Simulation summary

According to r2SCAN, HfV6Sn6 (No. 191) has a log moment slope with log volume of 5.41 and a hydrostatic bulk modulus of 113 GPa.
At the r2SCAN level, Co5RhPt2 (No. 107) shows a log moment slope with log volume of 0.42 and a hydrostatic bulk modulus of 222 GPa.
At the r2SCAN level, Cr5SnS8 (No. 8) shows a log moment slope with log volume of 0.35 and a hydrostatic bulk modulus of 49.5 GPa.
According to r2SCAN, Mn3Rh4Ge (I4/mmm) has a log moment slope with log volume of 0.39 and a hydrostatic bulk modulus of 187 GPa.
According to r2SCAN, rhombohedral Cr2Se3 (R-3) has a log moment slope with log volume of 0.46 and a hydrostatic bulk modulus of 61.8 GPa.
According to r2SCAN, V4Cr3Ni (No. 47) has a log moment slope with log volume of 3.61 and a hydrostatic bulk modulus of 146 GPa.
According to r2SCAN, Sc2Mn3Co (Cmcm) has a log moment slope with log volume of 1.23 and a hydrostatic bulk modulus of 84.3 GPa.
According to r2SCAN, LaZr2Co9 (No. 166) has a log moment slope with log volume of 1.29 and a hydrostatic bulk modulus of 133 GPa.
At the r2SCAN level, Mn3FeAl4 (No. 123) shows a log moment slope with log volume of 1.02 and a hydrostatic bulk modulus of 105 GPa.
At the r2SCAN level, Ho3FeB7 (No. 63) (remark: 4f moments left out) shows a log moment slope with log volume of 2.97 and a hydrostatic bulk modulus of 176 GPa.
At the r2SCAN level, Zr2FeH5 (No. 130) shows a log moment slope with log volume of 2.00 and a hydrostatic bulk modulus of 137 GPa.
According to r2SCAN+rVV10, MnGeSe3 (No. 148) has a log moment slope with log volume of 0.21 and a hydrostatic bulk modulus of 30.4 GPa.
At the r2SCAN level, Fe3Mo5N8 (No. 12) shows a log moment slope with log volume of 0.30 and a hydrostatic bulk modulus of 277 GPa.
At the r2SCAN+U level, MgCr2O2(PO4)2 (No. 1) shows a log moment slope with log volume of 0.37 and a hydrostatic bulk modulus of 119 GPa.
At the r2SCAN level, Ti5FeCo6 (No. 71) shows a log moment slope with log volume of 1.27 and a hydrostatic bulk modulus of 167 GPa.
At the r2SCAN level, spinel CuCrTiS4 (No. 74) shows a log moment slope with log volume of 0.42 and a hydrostatic bulk modulus of 97.0 GPa.